Simulation summary

According to r2SCAN+rVV10, the reaction [C5H7O2]* + MoOF4 → F* + [C5H7O2]MoOF3 at a full inhibitor layer of acetylacetone (enol) (bound by Hacac + NH2* → C5H7O2* + NH3; 3.4 per nm²), less one molecule per cell, on amorphous Si3N4 with surface densities of 4.3 NH2 and 4.3 NH per nm² (in-plane cell area 1.16 nm²) (remark: an unconfirmed saddle; one patch of a glass that a learned potential made; the slab has a lower form) has a reacting Mo-O distance at the transition state of 2.10 Å, a reacting F-Si distance at the transition state of 2.15 Å, a reacting Mo-F distance at the transition state of 2.04 Å and a reacting O-Si distance at the transition state of 1.94 Å. According to r2SCAN+rVV10, the reaction [C3H7O]* + Mo(CO)6 → [C3H7O]Mo(CO)5* + CO at a full inhibitor layer of isopropanol (bound by iPrOH + OH* → C3H7O* + H2O; 3.6 per nm²), less one molecule per cell, on amorphous Al2O3 with 7.2 OH per nm² (1.11 nm² cell) (remark: one patch of a glass that a learned potential made; the slab has a lower form) has a reacting Mo-O distance at the transition state of 2.99 Å and a reacting Mo-C distance at the transition state of 3.17 Å. At the r2SCAN+rVV10 level, the reaction Mo(CO)6 → Mo(CO)5* + CO at a full inhibitor layer of butyltrihydroxysilane (bound by Si(nBu)(OH)3 + H* → SiC4H11O2* + H2O; 2.8 per nm²), less one molecule per cell, on amorphous SiO2 with 4.1 OH per nm² (1.45 nm² cell) (remark: an unconfirmed saddle; one patch of a glass that a learned potential made; the slab has a lower form) shows a reacting Mo-O distance at the transition state of 2.78 Å and a reacting Mo-C distance at the transition state of 2.95 Å. According to r2SCAN+rVV10, the reaction MoO2Cl2 → MoO2Cl* + Cl* at a full inhibitor layer of ethanol (bound by EtOH + OH* → C2H5O* + H2O; 5.9 per nm²) on amorphous HfO2 with 6.7 OH per nm² (1.19 nm² cell) (remark: one patch of a glass that a learned potential made) has a reacting Mo-O distance at the transition state of 1.82 Å, a reacting Cl-Hf distance at the transition state of 2.83 Å, a reacting Mo-Cl distance at the transition state of 2.98 Å and a reacting O-Hf distance at the transition state of 2.71 Å. At the r2SCAN+rVV10 level, the reaction [O]* + MoCl5 → Cl* + [O]MoCl4 at a full inhibitor layer of CF3COOH (bound by CF3COOH → C2OF3* + O* + ½ H2; 3.9 per nm²) on bare Mo(110) surface (in-plane cell area 1.54 nm²) shows a reacting Mo-O distance at the transition state (shorter of two) of 1.70 Å, a reacting Mo-O distance at the transition state (longer of two) of 3.29 Å, a reacting Mo-Cl distance at the transition state (shorter of two) of 2.35 Å and a reacting Mo-Cl distance at the transition state (longer of two) of 3.56 Å. According to r2SCAN+rVV10, the reaction [C4H7O]* + MoO2Cl2 → Cl* + [C4H7O]MoO2Cl* at a full inhibitor layer of butanal (bound by butanal → C4H7O* + ½ H2; 4.0 per nm²) on bare W(110) surface (in-plane cell area 1.48 nm²) has a reacting Mo-O distance at the transition state of 2.32 Å, a reacting Mo-Cl distance at the transition state of 2.75 Å, a reacting Cl-W distance at the transition state of 2.71 Å and a reacting O-W distance at the transition state of 2.19 Å.